Calculated properties

Cu2BeGeS4 (I-42m)
functional: r²SCAN
energy separation between the two highest valence bands: 0.00 eV

Sr₂P₇I (P2₁3)
functional: r2SCAN+rVV10
energy separation between the two highest valence bands: 0.00 eV

In3AlO6 (R-3)
functional: r²SCAN
energy separation between the two highest valence bands: 0.05 eV

AgScS2 (R-3m)
functional: r²SCAN
energy separation between the two highest valence bands: 0.00 eV

ZrAc₂CaO₆ (P2₁/c)
functional: r²SCAN
energy separation between the two highest valence bands: 0.00 eV

BiPmO₂Br₂ (P4mm)
functional: r2SCAN+rVV10
energy separation between the two highest valence bands: 0.41 eV

PSeCl (C2/m)
functional: r2SCAN+rVV10
energy separation between the two highest valence bands: 0.44 eV

PaBiRb₂O₆ (Fm3̄m)
functional: r²SCAN
energy separation between the two highest valence bands: 0.00 eV

Li₄O₃H₃Br (P2₁/m)
functional: r²SCAN
energy separation between the two highest valence bands: 0.00 eV

Rb₂CsBr₃ (Immm)
functional: r2SCAN+rVV10
energy separation between the two highest valence bands: 0.00 eV

TlAsF4 (C2)
functional: r²SCAN
energy separation between the two highest valence bands: 0.86 eV

BiAlNi₂Ti₂ (I4̄2d)
functional: r²SCAN
energy separation between the two highest valence bands: 0.00 eV